In2Al4P5Sb in #156 was studied in HSE06, where its computed widest gap near the Fermi level equals 1.000 eV and its computed gap between filled and empty levels equals 1.000 eV.
Cu2GeSeS2 in Cc was studied in r2SCAN+D3(BJ)-ATM (remark: doubtful: the gap is so narrow that the bands may be inverted), where its hole mass (harmonic mean over directions) equals 0.171 m_e.